AgMnTiS4 in Imma by r2SCAN meta-GGA -> E_f -0.99 eV per atom
Sc4SiSeS2 in P2/m by r2SCAN meta-GGA -> principal component of the electric field gradient at the silicon site 0.50 ×10²¹ V/m², Si quadrupolar asymmetry parameter ηQ 0.48, principal component of the electric field gradient at the selenium site 1.83 ×10²¹ V/m², Se quadrupolar asymmetry parameter ηQ 0.39
TaSe3 in Pmmn by r²SCAN+rVV10 -> ε2^inter(0.5 eV) 7.6, ε2^inter(0.75 eV) 5.1, ε2^inter(1 eV) 9.7, ε2^inter(1.25 eV) 9.7, ε2^inter(1.5 eV) 7.1, ε2^inter(2 eV) 9.4
Zr6PtGe2 in P-62m by r2SCAN meta-GGA -> worst-axis resistivity scaling figure of merit ρ0 × λ 34.6 ×10⁻¹⁶ Ω m²
C18H22N4O8 in P-1 by r²SCAN+rVV10 -> closest H–O contact distance 0.98 Å, closest H–N contact distance 1.01 Å, closest C–H contact distance 1.08 Å, closest C–O contact distance 1.26 Å, closest O–N contact distance 1.29 Å, minimum C–C interatomic distance 1.37 Å
SrTl2 in P63/mmc by r2SCAN meta-GGA -> 450 nm reflectance 60 %, 550 nm reflectance 70 %, 633 nm reflectance 68 %, 650 nm reflectance 68 %
ScZr5Ir6 in C2/m by r2SCAN meta-GGA -> Re(ε) at 633 nm -2.0, ε2 at 633 nm 22
Zn3BeTe4 in I-42m by r²SCAN+rVV10 -> bulk modulus (K) 54.4 GPa
Ti4GeC2S in P-6m2 by r2SCAN meta-GGA -> volume per atom 12.9 Å³ per atom
Y11Nb3O24 in P1 by r2SCAN meta-GGA -> number of 4d electrons per yttrium atom in filled states 1.2, centre of gravity of the occupied Y 4d states with respect to the top of the valence band -2.25 eV, number of 4d electrons per niobium atom in filled states 2.5, centre of gravity of the occupied Nb 4d states with respect to the top of the valence band -3.57 eV, number of 2p electrons per oxygen atom in filled states 4.9, centre of gravity of the occupied O 2p states with respect to the top of the valence band -1.77 eV
ordered SnTe0.25S0.75 in Pm by HSE06 hybrid DFT -> computed minimum vertical gap between the valence and conduction bands 1.12 eV, computed E_gap with SO coupling 0.70 eV, computed min. direct gap (incl. SOC) 1.05 eV
NaMgHgF5 in C2/c by r²SCAN with spin–orbit coupling -> r2SCAN band gap with spin-orbit coupling 3.03 eV